Task: estimate the B3LYP-D4/C-PCM result for the 1st TS of Sc-O scission in Sc2O3 wet etching (etchant H3PO4, water solvent, cluster model ScCl2(H2O)-OSc(OH)2(H2O)) (3 further explicit waters, etchant at 1 mol/L, a path on which the metal first binds the new group; at this point: Sc-O forms).
Answer: Sc-O distance (bond to the leaving group) 2.021 Å, magnitude of the imaginary frequency 80 cm-1, Sc-O distance (forming bond) 3.041 Å and angle between the forming bond and the bond to the leaving group 82 degrees